Compound & System & Functional & Remark & Solution energy (taking up monoclinic NbON and giving off monoclinic HfO2) [eV per Nb] & Magnitude of the change on doping in the vacuum-level step [eV] \\
\hline
isolated slab with 6 metal-atom layers built from bulk P21/c HfO$_2$ in the ($\bar{1}$11) orientation & bare, doped with 1 Nb for Hf and 1 N for O per 44 Å² cell, dopants in the middle layers & r2SCAN on r2SCAN+rVV10 geometries & not checked against measurements & 0.545 & 0.06 \\